Computed values

Q: What does r²SCAN give for V2Sn [I4/mmm]?
A: The sizes of spin moments (with spin-orbit coupling, V) is 1.72 μB.